ZrNi2Si2 (I4/mmm), (100) surface, 5.6 Å film by r2SCAN+rVV10 → work function φ 4.63 eV
hexagonal SrZn2 (11-20) (P63/mmc), film 8.7 angstroms in thickness by PBEsol → work function φ 3.24 eV
TiNb2Ru3 (P4/mmm), (110) surface, 10.7 Å film by r2SCAN → work function φ 4.43 eV
NbW4Mo2 (Fmm2), (010) surface, 8.9 Å film by HSE06 → work function φ 4.78 eV
Y3FeAl3Sn2 (P-62m), (10-10) surface, 6.2 Å film by HSE06 → work function φ 3.74 eV
HP-LaPdSn (10-10), film 6.6 angstroms in thickness by TM → work function φ 2.78 eV
tetragonal InGa2Sn (100) (P4/nmm), film 4.9 angstroms in thickness by PBEsol → work function φ 4.33 eV
monoclinic Ba2Ca3Ag2 (110) (C2/m), film 12.6 angstroms in thickness by MS0 → work function φ 2.48 eV
monoclinic Ta4W3Mo4 (100) (C2/m), film 14.3 angstroms in thickness by SG4 → work function φ 3.78 eV
rhombohedral Ti2ZrMoC4 (11-20) (R3m), film 6.2 angstroms in thickness by HSE06 → work function φ 3.46 eV
trigonal Pt7Ni2 (11-20) (P-31m), film 9.4 angstroms in thickness by HSE06 → work function φ 5.11 eV
FeB-type ZrGe (001), film 13.4 angstroms in thickness by r2SCAN → work function φ 3.73 eV
trigonal PtCuAl3 (11-20) (P3m1), film 6.3 angstroms in thickness by AM05 → work function φ 4.40 eV
tetragonal MoCu (110) (P4/mmm), film 3.6 angstroms in thickness by r2SCAN+rVV10 → work function φ 4.39 eV
tetragonal Nb5Se4 (110) (I4/m), film 20.9 angstroms in thickness by MVS → work function φ 3.76 eV
hexagonal WB4 (10-10) (P63/mmc), film 7.6 angstroms in thickness by PBEsol → work function φ 5.37 eV
rhombohedral CaCu2Al (11-20) (R3m), film 8.3 angstroms in thickness by HSE06 → work function φ 3.71 eV
monoclinic Pt2Ni3B2 (110) (C2/m), film 8.4 angstroms in thickness by PBEsol → work function φ 5.41 eV
ZrSnTe4, 2D sheet by r2SCAN+rVV10 → work function φ 5.52 eV
SrAu2AgZn2 (P-3m1), (10-10) surface, 3.9 Å film by r2SCAN+SOC (remark: doubtful) → work function φ 4.42 eV
Al3B2As5 (I-4m2), (100) surface, 5.6 Å film by r2SCAN → work function φ 4.85 eV
AuAg8, (110) film, about 12 Å thick ({100} on the underlying cubic axes) by r2SCAN → work function φ 4.23 eV
Sc2Ru3Al (Cmmm), (010) surface, 6.6 Å film by r2SCAN → work function φ 4.39 eV
Pd6InBi2 (P-62m), (10-10) surface, 13.0 Å film by r2SCAN → work function φ 4.33 eV